formula	symmetry	system	functional	remark	result
amorphous gallium-zinc oxide (5:1 Ga:Zn)	-	Zn atom (bonded to 3 O; 3.44 Å from the defect) at an O vacancy holding two H (charge 0; as two H on metals; the missing O was bonded to 3 Ga; nearest metals Ga at 1.7 Å, Ga at 1.9 Å, Ga at 2.3 Å, Ga at 3.3 Å and Ga at 3.4 Å)	r2SCAN	such values missed their lab check; a learned potential made the glass	⁶⁷Zn quadrupolar coupling constant C_Q 42.6 MHz; quadrupolar asymmetry 0.53
ZrSe2-supported SnSSe layer (Se-Sn-S bottom to top) in the registry halfway between AbC AcB and AbC BaC	-	bottom-up stacking notation, uppercase anions, strained into a commensurate 1×1 cell	r2SCAN+rVV10	not checked against measurements	relative energy ΔE (reference: AbC AcB stacking) 21.68 meV per unit cell; interlayer distance between facing atomic planes 3.264 Å; potential step ΔV (upper minus lower vacuum) -265.9 mV
rutile TiO2	P42/mnm	Co on Ti's site, charge +2, spin 3/2, about Cs symmetry, nucleus: Ti with 6 O at 1.82 to 2.17 Å, 2.17 Å from the atom with the most spin	DD-PBE0 on HSE06 geometries	hardly checked against measurements for such a metal; a lower, rearranged state exists	isotropic hyperfine parameter a for ⁴⁷Ti 1.55 MHz; ⁴⁷Ti anisotropic hyperfine coupling b (A∥ = a + 2b) -0.07 MHz
wurtzite-type Ga0.67Sc0.33N(0001) capacitor with N-terminated VN(111) electrodes at zero bias	-	8 cation layers thick, ordered alloy with zigzag minority-cation chains, rocksalt VN strained to match the film, abrupt interfaces, single domain, layers numbered from the interface the polarization points away from	r2SCAN+rVV10	not checked against measurements; an electrode reconstructed	local cation–anion polar displacement normal to the interface at cation plane 7 0.56 Å; local cation–anion polar displacement normal to the interface at cation plane 8 0.62 Å
bare Mo(110)	-	band of the antisymmetric W-C stretch of C bonded to O and W (one mode per cell) at the reacting site after the step W(CO)6 → W(CO)5* + CO*, 1.1 nm² cell	rev-vdW-DF2	the product may have lower forms	d_avg of the bonds involved in the stretching mode 2.044 Å
elementary step Rh(acac)3* → Rh(CH3C(O)CHC(CH2)O)(acac)2* + H* on Rh(211) with 5.6 NH nm⁻² preadsorbed	-	1.78 nm² cell, acac: acetylacetonate	rev-vdW-DF2	this method missed its lab check on clean surfaces' barriers; it binds differently on the clean surface	transition-state energy relative to that on the clean surface, both referenced to the gas phase 1.74 eV
Al(CH3)3 adsorbed on Ru(10-15) precovered with 1.8 acac per nm²	-	1.69 nm² cell, acac: acetylacetonate	RPBE//rev-vdW-DF2	the same calculation in rev-vdW-DF2 missed its lab check on clean surfaces	adsorption energy ΔE_ads (exothermic negative) -1.16 eV
bare monoclinic HfO2(001)	-	C atom (bonded to 3 H and Ga; one of 2 alike) of intact adsorbed GaMe3, coverage 0.95 per nm²	PBEsol ΔSCF on r2SCAN+rVV10 geometries	not checked against measurements; the surface is metastable, as it has a lower form	C 1s BE shift relative to C coordinated to 3 H and one Ga in trimethylgallium (TMG) vapor -0.54 eV
wurtzite AlN	P63mc	Li on Al's site next to Sc on Al's site, charge -1, spin 1/2, about Cs symmetry, nucleus: Sc with 5 N at 2.03 to 2.78 Å, part of the defect, 2.05 Å from the atom with the most spin	HSE06	transition-metal guests' couplings missed their lab check	smallest-magnitude principal value of the ⁴⁵Sc hyperfine tensor -9.98 MHz; eigenvalue of the hyperfine matrix A(⁴⁵Sc) with the middle absolute value -23.6 MHz; principal ⁴⁵Sc hyperfine coupling constant (largest in magnitude) -23.7 MHz; core-polarisation contribution to A_iso(⁴⁵Sc) 0.01 MHz
cristobalite-like germanium diselenide	I-42d	rhenium-for-germanium substitution	r2SCAN+rVV10 with HSE06 band edges	-	ZPL (e⁻ capture at q = +1) 1.50 eV; E_rel (e⁻ capture at q = +1) 0.19 eV; ⟨ħω⟩ (e⁻ capture, initial q = +1) 23 meV; lower bound on the Huang–Rhys factor S for electron capture in charge state +1 8.3; configuration-coordinate crossing-point barrier for electron capture by the +1 charge state 2.27 eV; free-to-bound emission linewidth at 300 K (electron capture in charge state +1) 0.24 eV
cubic ruthenium monosilicide	Pm-3m	under uniaxial tension along [210], all other stress components relaxed	r2SCAN	this method missed its lab check; in r2SCAN an instability sets in before the peak	ideal strength in tension (first peak of the true stress vs. strain curve) 29.5 GPa; ideal strength to Young's modulus ratio 0.100
gaseous AlH(OSiH3)	-	name: hydrido(siloxo)aluminium	G0W0@ωB97X-D3(BJ)//ωB97X-D3(BJ)	not checked against measurements	vertical ionization energy from occupied level 1 (counted from the HOMO, degenerate levels as one) 8.2 eV; vertical ionization energy from occupied level 2 (counted from the HOMO, degenerate levels as one) 11.7 eV; vertical ionization energy from occupied level 3 (counted from the HOMO, degenerate levels as one) 12.2 eV; vertical ionization energy from occupied level 4 (counted from the HOMO, degenerate levels as one) 13.0 eV; vertical ionization energy from occupied level 5 (counted from the HOMO, degenerate levels as one) 13.8 eV; vertical ionization energy from occupied level 6 (counted from the HOMO, degenerate levels as one) 15.5 eV
thermal ALD of CoAl on Al/Co-terminated CoAl(110) from Co2(CO)8, then Al(CH3)3	-	doses: 10 Pa for 2 s then 100 Pa for 10 s, with 5 s purges	a mean-field microkinetic model on r2SCAN+rVV10//rev-vdW-DF2 (worse than guessing on published processes)	this model missed its lab check; growth from the precursor alone may be false; the model has no sink for the precursor's carbon, so any that stays limits growth; the slab's lower magnetic state isn't used; no growth of CoAl, with solid C favoured; that may be false, as this functional puts deposition too far uphill	net areal density of Co atoms added per cycle at 100 °C 0.0062 atoms/nm²
hexagonal titanium diboride	P6/mmm	AlB2 prototype, fully relaxed shear in the (0001)[2-1-10] slip system	r2SCAN	-	lowest Christoffel eigenvalue ρv² over all propagation directions at 24.5% shear strain 51.7 GPa
am-InGaZnO4	-	O atom (neighbours Ga at 1.83 Å (which has 4 O), Zn at 2.01 Å (4 O), In at 2.11 Å (4 O); 2.61 Å from the defect) at an O vacancy holding one H (charge -1; as H on metal; the missing O was bonded to 1 In, 1 Ga and 1 Zn; nearest metals Ga at 1.7 Å, Zn at 1.7 Å, In at 2.4 Å, Ga at 2.6 Å and In at 2.9 Å)	LAK on r2SCAN geometries	such values missed their lab check; a learned potential made the glass; it may ionize in a larger cell; metals trap two of the electrons, and in HSE06 such forms are almost never as stable as charge +1	electric quadrupole coupling constant C_Q of the O-17 nucleus 4.56 MHz; quadrupolar asymmetry 0.37
Ti2CN	I41/amd	F trapped at a vacancy of Ti, F next to 5 Ti and 1 C, host C displaced off the lattice sites	r2SCAN+rVV10 on rescaled r2SCAN geometries	not checked against measurements; the lowest interstitial has a host atom off its site, which may take a high barrier to reach; in the undisturbed crystal it would dissolve less, bind to vacancies much more strongly and perhaps move faster	interstitial F–vacancy binding energy without zero-point correction (positive = attractive) 4.02 eV; F–vacancy binding energy (relative to interstitial F, positive for attraction, with r2SCAN ZPE correction) 4.02 eV
initially bare Ge(100), with buckled dimers (p(2×2)), after adsorbing 1.6 I per nm²	-	reaction 1/2 I2(g) → I(surface), 1.28 nm² cell	r2SCAN+rVV10	this method missed its lab check on metals	mean energy change of the reaction on going from zero to this coverage -1.69 eV
Si(111), with one OH on each top Si atom, after replacing 7.8 OH per nm² by Cl	-	1.15 nm² cell	r2SCAN+rVV10	from a provisional projection	average ICOHP of the Cl-Si bonds for added Cl coordinated to 1 Si -7.13 eV; mean ICOBI per Cl–Si bond, added Cl with 1 Si neighbours 0.91
CH2CO adsorbed on Al/Ru-terminated RuAl(110)	-	-	r2SCAN+rVV10//rev-vdW-DF2	the same calculation in rev-vdW-DF2 missed its lab check; some starts fell apart, so it may be short-lived; the slab's lower magnetic state isn't used	adsorption energy ΔE_ads (exothermic negative) -2.36 eV; formation energy referenced to gas-phase CH4, H2O and H2 1.93 eV
the gas-phase abstraction SiH(N(CH3)2)3 + O → Si(N(CH3)2)3 + OH	-	-	r2SCAN-D4//ωB97X-D3(BJ)	-	reaction enthalpy ΔHr (298 K) -62.1 kJ mol⁻¹
4H-silicon carbide	P63mc	boron–arsenic defect pair (B(C)–As(Si)), most stable geometry for each charge state	HSE06	not checked against measurements	change in defect formation energy at -1.5% volumetric strain under hydrostatic deformation, charge state 0 146 meV; change in defect formation energy at +1.5% volumetric strain under hydrostatic deformation, charge state 0 -144 meV; change in defect formation energy at -2% biaxial strain in the (001) plane for charge state 0 352 meV; change in defect formation energy at +2% biaxial strain in the (001) plane for charge state 0 -336 meV; change in defect formation energy at -1% strain under uniaxial stress along [100] for charge state 0, most favorable orientation 67 meV; change in defect formation energy at +1% strain under uniaxial stress along [100] for charge state 0, most favorable orientation -71 meV
sapphire (alumina)	-	zirconium–hafnium defect pair (Zr(Al)–Hf(Al)), charge 0, atom: Hf with 6 O at 2.06 to 2.15 Å and 1 Zr at 2.60 Å, part of the defect	r2SCAN ΔSCF	such values missed their lab check, which had only other elements; the frozen core may make Hf's shifts 10 to 20% too large; less sure, as charge may have moved towards the hole	Hf 4f BE shift referenced to the hafnium-on-aluminum defect with charge +1 -2.85 eV; final-state component of the Hf 4f CLS (vs. Hf_Al with q = +1) -0.55 eV
the reaction Ti(N(CH3)2)2Cl2* → Ti(N(CH3)2)Cl2* + N(CH3)2* on Si-terminated C54-TiSi2(111) precovered with 8.8 Si per nm²	-	1.36 nm² cell	optB88-vdW//rev-vdW-DF2	the same calculation in rev-vdW-DF2 missed its lab check on clean surfaces' barriers; DFT didn't follow the whole path; it binds differently on the clean surface	transition-state energy relative to that on the clean surface, both referenced to the gas phase 0.84 eV
normal Ge–Ge bond carrying an added F atom close to the Ge(001)/GeO2 interface	-	1.1 Å deep in Ge, measured from interface 1	HISS	one site in one model; not checked against measurements	binding energy of F relative to a free F atom (positive if bound), charge state 0 before and after binding 2.89 eV; energy required to remove F as a free atom with EF at the top of the Ge valence band 3.62 eV; F binding energy with respect to the isolated atom, Fermi energy at the centre of the Ge band gap (positive if binding is favourable) 3.15 eV; fluorine binding energy referenced to the free atom for a Fermi level at the germanium conduction band edge (positive when bound) 3.50 eV
non-crystalline In–Ga–Zn oxide with [In]:[Ga]:[Zn] = 1:2:1	-	O atom (bonded to 1 In and 2 Ga; to 2 In and 2 Ga without the defect; 3.22 Å from the defect) at interstitial H (charge +1; as a hydroxyl; nearest metals Ga at 2.3 Å, Ga at 2.4 Å, In at 2.8 Å, Ga at 2.9 Å and In at 3.0 Å)	LAK on r2SCAN geometries	such values missed their lab check; a learned potential made the glass; includes a lasting rearrangement of the glass	electric quadrupole coupling constant C_Q of the O-17 nucleus 4.80 MHz
amorphous indium-zinc oxide (2:1 In:Zn)	-	O atom (bonded to 4 In at 2.14 to 2.22 Å), undefected host, quenched structure no. 8	r2SCAN	such values missed their lab check; a learned potential made the glass	electric quadrupole coupling constant C_Q of the O-17 nucleus 2.03 MHz; quadrupolar asymmetry 0.58
adsorbed CuCl splitting into Cu* and Cl* on the Al-terminated θ-CuAl2 (001) facet precovered with 6.2 C2H5 per nm²	-	slab area 1.46 × 10⁻¹⁴ cm² per cell	r2SCAN+rVV10//rev-vdW-DF2	this method puts whole depositions too far uphill; the surface itself rearranges; the layer rearranges into a lower form than its reference; an adsorbed atom has sunk below the surface; the layer has a lower arrangement that the search missed	surface reaction energy ΔE, each adsorbate in its own cell -0.94 eV
Zr atom inserted into amorphous Si3N4	-	charge state 0, averaged over the lowest-energy site in each cell	r2SCAN+rVV10 on r2SCAN geometries	not checked against measurements; a learned potential made the glass; the guest binds to a flaw of the glass in some cells	formation energy in the Zr-rich limit (bulk Zr reference) -0.68 eV; incorporation energy relative to an isolated Zr atom -6.63 eV
β-Si3N4(10-10) with 4.5 NH2 and 4.5 NH per nm²	-	band of the antisymmetric Hf-N stretch of N bonded to two C and Hf (mixed with the rock of CH3 bonded to N; one mode per cell) at the reacting site after the step N-H* + Hf(NMe2)4 → N-Hf(NMe2)3* + HNMe2, 1.3 nm² cell	r2SCAN+rVV10	not checked against measurements; the product may have lower forms; less sure, as it couples to atoms that were held	infrared band strength per cell for out-of-plane polarisation 0.0 km/mol
monoclinic ZrO2	P21/c	La on Zr's site next to Y on Zr's site, charge -1, spin 1/2, about C1 symmetry, nucleus: O with 3 Zr at 2.14 to 2.25 Å and 1 La at 2.42 Å, 4.44 Å from the atom with the most spin	DD-PBE0 on HSE06 geometries	this charge is never the stable one	¹⁷O Fermi contact term -3.15 MHz; A_dip(¹⁷O) (A∥ = A_iso + 2A_dip) -2.14 MHz; oxygen-17 quadrupole coupling constant (QCC) 0.89 MHz; site spin magnetisation (Voronoi-cell integration) 0.012 electrons
amorphous In-Ga-Zn oxide (In:Ga:Zn = 1:4:1)	-	Zn atom (bonded to 4 O; 2.72 Å from the defect) at interstitial H (charge -1; as H on metal; nearest metals Ga at 1.7 Å, Ga at 1.8 Å, Ga at 2.6 Å, Zn at 2.7 Å and In at 3.1 Å)	r2SCAN	such values missed their lab check; a learned potential made the glass; usually not the lowest form at this charge; the sign means little, as η is near 1	⁶⁷Zn quadrupolar coupling constant C_Q 25.0 MHz; quadrupolar asymmetry 0.94
phosphosilicate glass (PSG) with P:Si = 1:8 (Si32P4O74 model)	-	reaction P-O + HBr → P-Br + H-O of one molecule with one P-O bond, avg. over 3 typical bond sites	rev-vdW-DF2 on r2SCAN+rVV10 geometries	the same calculation in r2SCAN+rVV10 missed its lab check on reaction energies; the glass is a bond-switching model	reaction energy ΔE referenced to the isolated molecule and the bare glass, negative if favorable 0.90 eV